Crystal	System	Theory	Remark	Bond length d(O-Zr) [angstrom]	Length of the O-Zr bond to the adsorbed species [angstrom]
hydroxylated monoclinic ZrO2(-111), with 4.5 bridging OH per nm²	surface O atom (bonded to Zr, and to Zr of the adsorbate; 0.6 Å above the adsorbate-free surface's top heavy atom) beside the adsorbed product of the step (O)2Zr(NMe2)2* + H2O → (O)2Zr(NMe2)(OH)* + HNMe2 (earlier: Zr(NMe2)4 binds at O-H and loses NMe2 as HNMe2, then the grafted group loses NMe2 as HNMe2 to another O-H), coverage 0.75 per nm²	r2SCAN+rVV10	the product may have lower forms	2.05	1.90